Simulation summary

NaAlTe2 (space group Amm2), on the lattice of AgAlTe2
functional: PBE+D3(BJ)
electronic density of states near the Fermi level (within about 0.2 eV): 0.451 states/eV per atom
average Fermi velocity: 4.735 10⁵ m/s